[HSE] HfO2 in Pca21, C on O's site, on the O site with 4 Hf neighbours at a mean 2.18 Å, net spin 0 μB at charge +6 and 1 μB at charge +5, in a metastable form at charge +6 (remark: it has rearranged away from the named sites; one charge is never the lowest (negative U); an unsure charge correction; a lower structure may be missing; such barriers missed their lab check, and real ones can be far lower): hole capture barrier Eb (classical, CCD, initial charge state q = +5) = 0.01 eV, Marcus barrier height for hole trapping at the defect with charge +5 = 0.00 eV
[r2SCAN+rVV10] (111)-oriented polar orthorhombic ZrO2 (space group Pca2_1) between short-circuited (0001)-oriented ruthenium electrodes, 6 cation planes thick, hcp Ru strained to fit the film, abrupt single-domain model, polarization counted from cubic fluorite, with 1/2 O removed and 1/2 N added for each outermost cation at its top interface, polarized away from the top interface (remark: the same calculation in HSE06 missed its lab check): electron barrier height for polarization directed away from the interface = 1.54 eV, electron SBH at the interface on the head side of the polarization vector = 1.86 eV, EF − EV at the interface that the polarisation points away from = 2.85 eV, depth of the valence-band maximum below the electrode Fermi level (P toward the interface) = 2.52 eV